Simulation summary

PBEsol gives the band of the C-H stretch of CH bonded to two C and Hf (5 modes per cell) at the reacting site before the step O-Hf(C5H5)(OH)2* + H2O → O-Hf(OH)3* + CpH (earlier: HfCp(NMe2)3 binds at O-H and loses NMe2 as HNMe2, then H2O replaces the grafted group's NMe2 with OH, releasing HNMe2 (twice)) on low-cristobalite SiO₂(101) (single-silanol coverage: 4.9 nm⁻²) (cell covering 1.6 square nanometres) (remark: not checked against measurements) a per-cell infrared absorption intensity for light polarized normal to the surface of 0.7 km/mol.

rev-vdW-DF2 predicts that the band of the C-C stretch of CH bonded to two C and two Ru (mixed with the Ru-C stretch of C bonded to two C and four Ru; bend of CH bonded to two C and two Ru; the lower in wavenumber of 2 such; one mode per cell) at the reacting site after the step RuCp2 → C10H9Ru* + H* (RuCp2 dissociates at a C-H bond of a ring) on bare (0001)-oriented Ru (cell covering 1.0 square nanometres) (remark: not checked against measurements; the product may have lower forms) has a per-cell infrared absorption intensity for light polarized normal to the surface of 0.4 km/mol.